DFT results

[GGA-PBEsol] α-phase In2Se3 monolayer, in a form with sixfold metals and the middle anion centred (AbCaB), on the polar form's lattice (remark: not checked against measurements): energy relative to the polar form = 71.94 meV per 5-atom cell
[r²SCAN] α-In2Se3-type In2S3 monolayer, in a form with sixfold metals and the middle anion moved towards a lower metal, on its own relaxed lattice (remark: not checked against measurements): energy relative to the polar form = -4.36 meV per 5-atom cell